DFT results

Q: What does PBE0-D3(BJ) on r2SCAN+rVV10 geometries give for the reaction Si-C + CH3OH → Si-OCH3 + H-C of one molecule with one Si-C bond in a-SiCN:H (39 at.% H, Si36N22C28H54) (a single typical 1.87 Å bond between the attacked Si (bound to 1 N, 3 C) and the leaving C (bound to 2 H, 2 Si, angles to the bond 105°, 113°, 117°)) (remark: the glass is a bond-switching model)?
A: The computed zone-centre energy gap of the cell prior to the molecule's arrival is 5.49 eV, the computed Γ-point band gap of the supercell in the pre-reaction complex is 5.54 eV, the computed gamma-point energy gap of the simulation cell at the TS geometry is 5.46 eV and the computed Γ-point electronic gap of the cell in the reaction's final state is 5.71 eV.

Q: What does ωB97M(2)//PBE0-D3(BJ) give for the gas-phase reaction CuBr → Cu + Br?
A: The bond dissociation enthalpy at 298 K is 324.1 kJ mol⁻¹.

Task: estimate the r2SCAN result for diffusion of the pair of substitutional As and a vacancy on Si sites along the Σ5 (210)[001] symmetric tilt grain boundary in diamond-cubic Si (Q = 0) (remark: not checked against measurements).
Answer: E_seg vs. the same defect in bulk Si (negative = bound) -1.19 eV

Q: What does r2SCAN-D4//ωB97X-D3(BJ) give for the electron-attachment-induced cleavage of vapor-phase SnCl2Br into neutral SnClBr and the atomic chlorine anion (remark: not checked against measurements)?
A: The minimum energy thermochemically required for the reaction at 0 K is -1.51 eV.

Task: estimate the ωB97M(2)//PBE0-D3(BJ) result for the gas-phase reaction SbMe2(hmds) → SbMe2 + hmds (hmds: bis(trimethylsilyl)amido) (remark: not checked against measurements).
Answer: bond dissociation enthalpy at 298 K 297.2 kJ mol⁻¹

Q: What does PBEsol give for the band of the Si-I stretch of I bonded to Si (mixed with the skeletal bend at SiH2 bonded to I and O; one mode per cell) at the reacting site before the step O-SiH2I* + H2O → O-SiH2(OH)* + HI (earlier: SiH2I2 binds at O-H and loses I as HI) on (101)-oriented alpha-cristobalite SiO2 with 4.9 Q3 Si-OH surface sites per nm² (cell area 1.6 nm²)?
A: The bond length averaged over the stretching bonds is 2.470 Å.

Q: What does r2SCAN give for O segregant at the N-terminated Rh(111)/WC-type TaN(0001) coincidence interface (substitutional solute on the Rh sublattice at 1.9 Å from the interfacial plane, 1.00 nm² per solute, 16:13 supercell matching, rotation 13.9°, in-plane strain in TaN of 1.5% and 1.5%) (remark: not checked against measurements; an idealized interface, with no sites tried inside the TaN; the solute relaxes over 1 Å off that site)?
A: The energy change on moving the solute from an interstitial site in bulk Rh to the segregation site is -0.93 eV.

Task: estimate the HSE06 + Boltzmann transport with a constant mean free path result for NbPSe (space group Immm) (r2SCAN-relaxed structure, a < b < c) (remark: the same calculation in r2SCAN missed its lab check; so anisotropic that a polycrystal's value can lie far from the mean).
Answer: apparent carrier concentration from the magnitude of the mean Hall coefficient at 295 K 1.12 ×10²² cm⁻³ and Hall mobility per nanometre of carrier mean free path (T = 295 K) 1.85 cm²/Vs